Simulation summary

When the band of the O-H stretch of weakly hydrogen-bonded OH bonded to Si (the higher in wavenumber of 2 such; 2 modes per cell) at the reacting site before the step O-SiMe3* + AlMe3 → O-AlMe2* + SiMe4 (earlier: SiMe3(NMe2) binds at O-H and loses NMe2 as HNMe2) on hydroxylated α-cristobalite SiO2(101) (single silanols, 4.9 OH/nm²) (computational cell 1.6 nm² in area) is calculated with r²SCAN+rVV10 (remark: such values missed their lab check in r2SCAN+rVV10; rough for a hydrogen-bonded group), the Morse estimate of the anharmonic vibrational wave number is 3556 cm-1.

When the band of the O-H stretch of hydrogen-bonded OH bonded to two Zn (one mode per cell) at the reacting site after the step O-HfCl3* + H2O → O-HfCl2(OH)* + HCl (earlier: HfCl4 binds at O-H and loses Cl as HCl) on a-InGaZnO4 terminated by OH at an areal density of 6.9 nm⁻² (computational cell 1.2 nm² in area) is calculated with r²SCAN+rVV10 (remark: such values missed their lab check in r2SCAN+rVV10; one small patch, and a learned potential made the glass; other bonds also changed, which the equation doesn't show; the product may have lower forms; rough for a hydrogen-bonded group), the Morse estimate of the anharmonic vibrational wave number is 3348 cm-1.